Computed values

transition-state theory on HSE06-D3(BJ)//r2SCAN+rVV10 predicts that tricarbonyl(trimethylenemethane)ruthenium adsorbed on a full inhibitor layer of (3-aminopropyl)triethoxysilane (bound by APTES + H* → SiC7H18NO2* + C2H6O; 1.4 per nm²), less one molecule per cell, on amorphous SiO₂ film surface with an areal OH density of 4.1/nm² (1.45 nm² slab cell, gas phase at 10 Pa) (remark: not checked against measurements; one patch of a glass that a learned potential made; the slab has a lower form; with estimated vibrations) has a log10 of the equilibrium fractional coverage by the intact molecule, ignoring reactions (250 °C) of -6.0.